Calculated properties

1. BiIn3Te2 (I4/mmm, tetragonal): r²SCAN+rVV10 mass per unit volume 7.51 g/cm³, energy above the convex hull of competing phases 30 meV per atom, E_coh 2.86 eV per atom, Fermi-level density of states 0.33 per eV per atom
2. Ti8N7 (P4/mmm, tetragonal): DFT-r2SCAN mass per unit volume 5.30 g/cm³, energy above the convex hull of competing phases 27 meV per atom, E_coh 6.58 eV per atom, Fermi-level density of states 0.45 per eV per atom
3. K6O (P6_3/m, hexagonal): DFT-r2SCAN magnetic moment per atom 0.00 μB/atom
4. LiZr2ON2 (I4/mmm, tetragonal): DFT-PBEsol e-ph-limited resistivity at 300 K, minimised over current direction 19.67 micro-ohm cm, electrical resistivity anisotropy ratio (max/min) 2.79, ρph(77 K) from Ziman's resistivity formula 2.02 micro-ohm cm, phonon-limited (1/ρ)(dρ/dT) at T = 300 K 0.443 % per K, Drude scattering time τ at 300 K 7.2 fs, Drude plasma frequency ωp from PBEsol 5.20 eV